First-principles data

formula, symmetry, functional, remark, result
Cu2 O5 V1, "Pnnm, #58", HSE06 hybrid DFT, the magnetic order is undecided, largest atomic magnetic moment 0.76 μ_B; magnetization 0.00 T
CdAl2O(BO3)2, R32, HSE06 hybrid DFT, -, computed E_g (direct) 5.42 eV